Computed values

1. α-cristobalite SiO<sub>2</sub>(101) with 4.9 single Si-OH groups per nm², reaction O-SbCl2* + Se(SiMe3)2 → O-SbCl(Se(SiMe3))* + SiMe3Cl (ligand swap with a co-reactant; following O-H* + SbCl3 → O-SbCl2* + HCl; the grafted Sb is bonded to one O of the surface), 1.63 nm² surface cell: r2SCAN+rVV10 R(Sb-Se) in the transition-state geometry, new bond 2.61 Å, R(Si-Cl) in the transition-state geometry, new bond 2.44 Å, d(Se–Si) at the TS (bond cleaved) 2.89 Å, d(Sb–Cl) at the TS (bond cleaved) 2.82 Å, lower bound on ν‡ (imaginary mode, absolute value) 112 cm^-1